We ran B2GP-PLYP-D3(BJ)//ωB97X-D3(BJ) on the gas-phase ion-pair formation e⁻ + Ti(NMe2)3(SMe) → Ti(NMe2)3⁺ + SMe⁻ + e⁻ (remark: not checked against measurements) and found that its minimum energy thermochemically required for the reaction at 0 K is 7.23 eV.
We ran ωB97M-V//ωB97X-D3(BJ) on the gas-phase ion-pair formation e⁻ + Co(NMe2) → Co⁻ + NMe2⁺ (rearranged) + e⁻ (remark: not checked against measurements; a ground state's spin is unsure; spin-contaminated) and found that its minimum energy thermochemically required for the reaction at 0 K is 7.18 eV.
When the gas-phase dissociative electron attachment e⁻ + Hf(MeCp)Me → HfMe⁻ + MeCp is calculated with CCSD(T)//ωB97X-D3(BJ) (remark: not checked against measurements), the minimum energy thermochemically required for the reaction at 0 K is 4.18 eV.
When the gas-phase dissociative ionization e⁻ + RhCp(CO)(thf) → Rh(CO)(thf)⁺ + Cp + 2 e⁻ (thf: tetrahydrofuran) is calculated with r2SCAN-D4//ωB97X-D3(BJ) (remark: not checked against measurements; a ground state's spin is unsure), the minimum energy thermochemically required for the reaction at 0 K is 9.66 eV.
We ran r2SCAN-D4//ωB97X-D3(BJ) on the gas-phase dissociative ionization e⁻ + MnCp(CO)2(N2) → MnCp(CO)2 + N2⁺ + 2 e⁻ (remark: the double hybrid and the other functionals disagree; a ground state's spin is unsure) and found that its minimum energy thermochemically required for the reaction at 0 K is 16.83 eV.
When the gas-phase ion-pair formation e⁻ + Te(NMe2)2 → Te(NMe2)⁻ + NMe2⁺ (rearranged) + e⁻ is calculated with CCSD(T)//ωB97X-D3(BJ) (remark: not checked against measurements), the minimum energy thermochemically required for the reaction at 0 K is 5.91 eV.
When the gas-phase dissociative ionization e⁻ + Pt(OH)(Me-amd) → Pt(Me-amd) + OH⁺ + 2 e⁻ (Me-amd: N,N'-dimethylacetamidinato) is calculated with ωB97M-V//ωB97X-D3(BJ) (remark: not checked against measurements), the minimum energy thermochemically required for the reaction at 0 K is 17.08 eV.
When the gas-phase dissociative electron attachment e⁻ + Pd(OH)(dmap) → Pd(OH)⁻ + dmap (dmap: 1-dimethylamino-2-propoxo) is calculated with ωB97M-V//ωB97X-D3(BJ) (remark: not checked against measurements), the minimum energy thermochemically required for the reaction at 0 K is 1.78 eV.
When the gas-phase dissociative electron attachment e⁻ + Cu(acac)(C2Me2) → Cu(C2Me2) + acac⁻ (C2Me2: 2-butyne, acac: acetylacetonato) is calculated with r2SCAN-D4//ωB97X-D3(BJ) (remark: not checked against measurements), the minimum energy thermochemically required for the reaction at 0 K is 2.07 eV.
We ran B2GP-PLYP-D3(BJ)//ωB97X-D3(BJ) on dissociative electron ionisation of an isolated Y(NCO)3 molecule into Y(NCO)2⁺, neutral NCO and 2 outgoing electrons (remark: not checked against measurements) and found that its minimum energy thermochemically required for the reaction at 0 K is 11.79 eV.
When the gas-phase dissociative ionization e⁻ + BMe2(hfac) → BMe2⁺ + hfac + 2 e⁻ (hfac: hexafluoroacetylacetonato) is calculated with ωB97M-V//ωB97X-D3(BJ) (remark: not checked against measurements), the minimum energy thermochemically required for the reaction at 0 K is 11.54 eV.
We ran ωB97M-V//ωB97X-D3(BJ) on the gas-phase dissociative electron attachment e⁻ + Y(OH)(OiPr)2 → Y(OH)(OiPr)⁻ + OiPr (remark: not checked against measurements) and found that its minimum energy thermochemically required for the reaction at 0 K is 4.08 eV.